Simulation summary

formula & system & method & remark & orders of magnitude in uptake-rate ratio, TiN(100) over SiO$_{2}$, at 150 °C \\
\hline
clean TiN(100) vs. a-SiO$_{2}$ with 4.1 OH/nm² & initial uptake of bis(tert-butylimido)bis(dimethylamido)molybdenum after the inhibitor 3-hexyne (100 Pa; a full layer wherever it stays), precursor partial pressure 10 Pa & transition-state theory on r²SCAN+rVV10 (no better than guessing on published processes) & this method missed its lab check on sticking probabilities; first steps on ideal surfaces, not a film's selectivity; one patch of a glass that a learned potential made; the slab has a lower form; this approach missed its lab check on selectivity; uptake on SiO2 may be too high; uptake on TiN(100) is rough & -28.6 \\